DFT results

the dissociative (e,2e) reaction of gas-phase SnCl2I leading to neutral SnCl2 and the I⁺ ion was studied in r2SCAN-D4//ωB97X-D3(BJ) (remark: not checked against measurements), where its thermochemical threshold energy at 0 K equals 11.33 eV.
Within r2SCAN, a free-standing 1.12 nm thick (111) film of RuAl [Pm-3m] (13 atomic layers, both faces Al-terminated, with 6.5 Cl atoms/nm² adsorbed in an ordered layer on the top face, 300 K, current along [10-1]) (remark: not checked against measurements) is found to have a ballistic conductance per width of 11.1 G₀/nm, a ballistic conductance per cross-sectional area of 0.769 ×10¹⁵ S/m², a ratio to the bulk's ballistic conductance per area of 0.565, a ratio to the bulk's conductivity (at the same constant relaxation time) of 0.290 and a ratio to the clean film's ballistic conductance (along the same crystal direction) of 1.03.
Within HSE06-D3//r2SCAN+rVV10, Si(nPr)(OMe)3 adsorbed on hydroxylated anatase TiO2(001), with 4.7 terminal OH per nm² (coverage 0.78 per nm², intact) (remark: not checked against measurements; the real surface's reconstruction is left out) is found to have an adsorption energy (negative if bound) of -1.70 eV.
Within PBEsol (partly with r2SCAN force constants) + T-matrix and Boltzmann transport, the point defect N(O) in baddeleyite (zirconium dioxide) (threefold O site, charge -1, no free-carrier scattering, 1e20 defects/cm³, averaged over directions) (remark: the same calculation in r2SCAN missed its lab check on dopants that give free carriers; the defect's scattering is probably a little low; the host's anharmonic force constants fit less well than usual) is found to have a lattice thermal conductivity at 300 K (free paths limited by boundaries to 20 nm) of 5.06 W/(m K), a lattice thermal conductivity at 300 K (free paths limited by boundaries to 100 nm) of 7.46 W/(m K) and a lattice thermal conductivity at 300 K (free paths limited by boundaries to 1000 nm) of 9.73 W/(m K).
Within PBEsol on rescaled r2SCAN geometries, a freestanding 1.78 nm (110) film of molybdenum [Im-3m] (8 atomic layers, with 7.1 N atoms/nm² adsorbed in an ordered layer on the top face, 300 K, current along [1-1-1]) (remark: not checked against measurements) is found to have a ballistic conductance per width of 23.9 G₀/nm, a ballistic conductance per cross-sectional area of 1.05 ×10¹⁵ S/m², a ratio to the bulk's ballistic conductance per area of 0.809, a ratio to the bulk's conductivity (at the same constant relaxation time) of 0.601 and a ratio to the clean film's ballistic conductance (along the same crystal direction) of 0.756.
wurtzite GaN alloyed with Zn and Nb at 8.33% and 4.17% of the cation sites, respectively (stress-free, one quasi-random Ga42Zn4Nb2N48 cell, uniform polarization reversal through the layered hexagonal structure) was studied in r2SCAN+rVV10 (remark: this method missed its lab check; real films switch at far lower fields), where its intrinsic coercive field from the path's steepest slope (forward) equals 33.5 MV/cm and its intrinsic coercive field from the path's steepest slope (backward) equals 34.4 MV/cm.
Within ωB97X-D3(BJ), the gas-phase reaction Si(CH3)2(N(CH3)2)2 + cyclo[NHSiH2NHSiH2] → Si(CH3)2(N(CH3)2)(NHSiH2NHSiH2N(CH3)2) (second reactant: a molecular model of a silazane ring of two Si; surface modeled: silicon nitride) is found to have a Hirshfeld charge on the less positive Si at the reaction site in the product of 0.39 e and a Hirshfeld charge on the more positive Si at the reaction site in the product of 0.44 e.
the gas-phase ligand-exchange reaction SiH2Cl2 + BH3 → SiH3Cl + BH2Cl was studied in PBE0-D3(BJ)//ωB97X-D3(BJ) (remark: not checked against measurements), where its reaction enthalpy at 298 K equals -8.4 kJ/mol.
the reaction Al(N(CH3)2)2(Me-amd)* → Al(N(CH3)2)(Me-amd)* + N(CH3)2* on Al-terminated θ-CuAl2(001) (Me-amd: N,N'-dimethylacetamidinate) was studied in harmonic transition-state theory on optB88-vdW//rev-vdW-DF2 (remark: the same calculation in rev-vdW-DF2 missed its lab check on barriers), where its log10 of the forward rate constant in s⁻¹ (200 °C) equals 2.0, its log10 of the forward rate constant in s⁻¹ (300 °C) equals 4.1, its log10 of the forward rate constant in s⁻¹ (400 °C) equals 5.6, its log10 of the backward rate constant in s⁻¹ (300 °C, per site at unit coverages) equals 4.4 and its log10 of the reaction probability per collision from the gas (300 °C) equals 0.0.
Within PBE0-D3(BJ)/SMD//B3LYP-D4, the wet-etch reaction in which aqueous HF cleaves the P-O bond of PO(OH)2-OSi(OH)3 (a molecular model of phosphosilicate glass) (3 further explicit waters, etchant at 1 mol/L, associative path) (remark: this method missed its lab check; the change with temperature is unreliable) is found to have a log10 of the Eyring rate per bond in s⁻¹ (80 °C, 1 mol/L of etchant) of -3.9.
the gas-phase dissociation Ru(CO)(N2) → Ru(N2) + CO was studied in ωB97M-V//ωB97X-D3(BJ) (remark: not checked against measurements), where its bond dissociation energy at 0 K equals 2.09 eV.
RuOF adsorbed on Ru(0001) precovered with 23.6 B per nm² (1.02 nm² cell) was studied in RPBE//rev-vdW-DF2 (remark: the same calculation in rev-vdW-DF2 missed its lab check on clean surfaces; a pose with a barely broken bond is lower; an adsorbed state may be short-lived; the layer has a lower arrangement that the search missed; the search may have missed a lower arrangement of the layer), where its adsorption energy (negative if bound) equals -5.36 eV and its change in adsorption energy from the clean surface (positive if weaker) equals -1.42 eV.
The reaction Hf(NEtMe)4 → HfC12H32N4(H)* (in which the surface's O-H bond parts, with what it took from the surface in brackets; Hf(NEtMe)4 = tetrakis(ethylmethylamido)hafnium) at a full inhibitor layer of (dimethylamino)trimethylsilane (bound by SiMe3(NMe2) + H* → SiC3H9* + C2H7N; 2.5 per nm²), less one molecule per cell, on OH-terminated amorphous HfO2 (6.7 OH nm⁻²) (1.19 nm² cell) was studied in HSE06-D3(BJ)//r2SCAN+rVV10 (remark: not checked against measurements; one patch of a glass that a learned potential made), where its transition-state energy (relative to the separated reactants) equals -0.57 eV and its shift of the transition-state energy by the inhibitor (inhibited less uninhibited surface, each at its best site) equals 1.18 eV.
A Si dangling bond (backed by three Si, a model of the Pb1 centre) (charge 0; spin moment 1 μB; 1.1 Å into the Si from the interface; nearest its centre are Si at 0.0 Å, Si at 2.3 Å and Si at 2.3 Å) in a stack of SiO2-covered Si(001) (model #3) was studied in PBEsol on HSE06 geometries (remark: atoms' shifts narrowly missed their lab check; one small model of the interface), where its initial-state Si 2p binding-energy shift caused by the defect (one atom 0.0 Å from the defect's centre) equals 0.23 eV, its initial-state Si 2p binding-energy shift caused by the defect (mean over 3 atoms 2.3 Å from the defect's centre) equals 0.05 eV, its initial-state O 1s binding-energy shift caused by the defect (one atom 3.2 Å from the defect's centre) equals -0.03 eV, its initial-state O 1s binding-energy shift caused by the defect (mean over 2 atoms 3.3 Å from the defect's centre) equals 0.03 eV, its initial-state O 1s binding-energy shift caused by the defect (one atom 3.4 Å from the defect's centre) equals 0.01 eV and its initial-state Si 2p binding-energy shift caused by the defect (one atom 3.5 Å from the defect's centre) equals 0.05 eV.
Within r2SCAN+rVV10, an O atom (bonded to C, and to Si of the surface) of intact adsorbed MeCHO on dehydrated amorphous SiO2 with strained, exposed Si sites and 1.4 free OH/nm² (coverage 0.69 per nm²) (remark: one small patch, and a learned potential made the glass; the surface is metastable, as it has a lower form; at best metastable, as a reacted form is lower) is found to have a bond length O-C of 1.24 Å, a bond length O-Si (to the surface) of 1.84 Å and a height above the adsorbate-free surface's top heavy atom of 0.2 Å.
Ce-doped polar orthorhombic ZrO2 (Pca2₁) with Ce on 18.8% of cation sites (stress-free, one quasi-random Zr26Ce6O64 cell) was studied in r2SCAN+rVV10, where its density equals 6.218 g/cm³ and its effective polar phonon frequency equals 270 cm-1.
Within r2SCAN, tetragonal (P42/nmc) HfO2 doped with 6.25 at.% Si (cation basis) (clamped to the polar phase's (001) plane at -1% biaxial strain, in its own lowest orientation, one quasi-random Hf30Si2O64 cell) (remark: the same calculation in r2SCAN+rVV10 missed its lab check; the tetragonal cell is distorted, and is tetragonal only on average) is found to have a mean static permittivity (at fixed strain) of 30.1, a static permittivity normal to the film (at fixed strain, with its fourfold axis in the film's plane) of 33.0, a lowest principal static permittivity (at fixed strain) of 18.9, a middle principal static permittivity (at fixed strain) of 31.9 and a highest principal static permittivity (at fixed strain) of 39.4.
Within r2SCAN+rVV10, the reaction [C4H9S]* + MoO2Cl2 → Cl* + [C4H9S]MoO2Cl at a full inhibitor layer of butanethiol (bound by BuSH + OH* → C4H9S* + H2O; 5.2 per nm²), less one molecule per cell, on OH-terminated amorphous InGaZnO4 (6.9 OH nm⁻²) (1.16 nm² cell) (remark: an unconfirmed saddle; one patch of a glass that a learned potential made; the slab has a lower form) is found to have a Bader charge of the reacting In atom at the transition state of 1.86 e, a Bader charge of the reacting S atom at the transition state of -0.46 e, a Bader charge of the reacting Mo atom at the transition state of 2.41 e and a Bader charge of the reacting Cl atom at the transition state of -0.62 e.
Within RPBE//r2SCAN+rVV10, initially clean AlN(10-10) after adsorption of 13.0 F atoms per nm² (0.93 nm² cell) (remark: a rebuilt layer, which a real surface needn't reach; not fully relaxed) is found to have a shift of the vacuum level from the unmodified surface (against the potential deep in the slab) of 1.89 eV.
A Mo atom (in Cl3Mo; bonded to 3 Cl, and to 4 W of the surface) of the adsorbed product of the step MoCl4* → MoCl3* + Cl* (earlier: MoCl5 dissociates at its bond to Cl) on uncovered (110) face of tungsten (coverage 0.88 per nm²) was studied in r2SCAN on r2SCAN+rVV10 geometries (remark: the product may have lower forms), where its Bader charge of Mo (ground state) equals 0.55 e, its Bader charge of Mo (with the core hole, counting its charge) equals 0.20 e and its adsorbate's gain of Bader electrons with the core hole (which overstates the charge transfer) equals 1.28.
The reaction Ca-O + H2O → Ca-OH + H-O of one molecule with one Ca-O bond in amorphous CaMgSi2O6 (at one 2.45 Å bond picked for a low transition state and for a low product, with the attacked Ca bonded to 5 O, and the leaving O to 1 Si, 1 Mg and 1 Ca at angles of 98° and 137° to the bond) was studied in r2SCAN+rVV10 (remark: this method missed its lab check on reaction energies; a learned potential made the glass; other bonds change too; the search is unsure in glasses with a metal), where its free energy of reaction (each gas at 1 bar, 25 °C) equals -0.64 eV, its free energy of reaction (each gas at 1 bar, 400 °C) equals 0.01 eV and its free energy of reaction (each gas at 1 bar, 900 °C) equals 0.85 eV.
Within r2SCAN, an O atom (bonded to 3 Ga; 2.79 Å from the defect) at interstitial H (charge +1; as a hydroxyl; nearest metals Ga at 2.3 Å, Ga at 2.6 Å, Ga at 2.7 Å, Ga at 2.8 Å and Ga at 2.9 Å) in non-crystalline Ga2O3 (remark: not checked against measurements; a learned potential made the glass; includes a lasting rearrangement of the glass; without the cell's charged background, about 0.2 eV higher per unit of positive charge; with the core hole its sign may differ) is found to have an initial-state O 1s binding-energy shift (relative to its element's mean in the defect-free film) of 0.18 eV and an initial-state O 1s binding-energy shift (relative to the same atom without the defect) of 0.10 eV.
Within harmonic transition-state theory on RPBE//rev-vdW-DF2, CuI* + H* → Cu* + HI* on Cu(111) (remark: probably too high; no saddle, and the path may rise further) is found to have a log10 of the forward rate constant in s⁻¹ (200 °C, per site at unit coverages) of -1.2, a log10 of the forward rate constant in s⁻¹ (300 °C, per site at unit coverages) of 1.6 and a log10 of the forward rate constant in s⁻¹ (400 °C, per site at unit coverages) of 3.7.
The reaction Si-C + H2 → Si-H + H-C of one molecule with one Si-C bond in H-containing amorphous SiOCN (11 at.% H, simulated as Si40O40N18C10H14) (mean over 3 typical bonds) was studied in r2SCAN+rVV10 (remark: this method missed its lab check on reaction energies; the glass is a bond-switching model), where its reaction energy (from the free gas and the empty glass, negative if favourable) equals 1.16 eV.